Calculated properties

formula, symmetry, system, method, remark, magnetization M [μB/atom], measured
LiMnAs, P4/nmm, -, PBEsol, not the ground state, 0.52, -
Mn2ZnAl, P4/mmm, "(110) surface, 5.7 Å film", PBEsol, -, 1.44, -
IrCo4, C2/m, -, PBE, -, 1.35, -
Cr2F3Cl3, R3, "sheet, 2 monolayers", LDA+U, -, 0.75, -
L12 Ni3Fe, Pm-3m, -, PBEsol, -, 1.16, "saturation moment per atom 1.2 μB (Cu3Au type, ordered, approximate)"
L11 NiCu, R-3m, "(11-20) face, 7.4 Å thin film", r2SCAN, -, 0.24, -
Heusler MnRh2Sn, Fm-3m, "(110) face, 8.8 Å thin film", PBEsol, -, 1.09, -
Nb2TiVSe8, C2/m, -, r2SCAN, -, 0.22, -